DFT results

At the HSE06 level, ordered Hg0.5Zn0.5S0.25Te0.75 in No. 160 shows a computed smallest direct gap of 0.407 eV.
At the r²SCAN level, PbAs2O6 in P-31m shows a computed smallest direct gap of 3.321 eV.
According to r2SCAN50, Bi2 O6 Sn1 Zr1 in No. 146 has a computed smallest direct gap of 5.520 eV.
At the HSE06 level, Ag1 F1 La1 Sb1 in No. 129 (ε = -3% along [001], all other strain components zero) (remark: doubtful: the gap is so narrow that the bands may be crossed or inverted) shows a computed smallest direct gap of 0.199 eV.
According to TASK, CuAlTe2 in Pm has a computed smallest direct gap of 1.867 eV. As measured, CuAlTe2 (I-42d) has a band gap of 2.06 eV.
At the LDA level, C4 N4 Ni1 Zn1 in No. 132 (at 9 GPa) shows a computed smallest direct gap of 2.553 eV.
According to HSE06+D3, C1 S2 in No. 136 has a computed smallest direct gap of 4.065 eV.
At the RS-DDH level, CdSiP2 chalcopyrite shows a computed smallest direct gap of 1.937 eV. As measured, CdSiP2 (I-42d) has a smallest direct gap of 2.71 eV (300 K, reflectance spectra).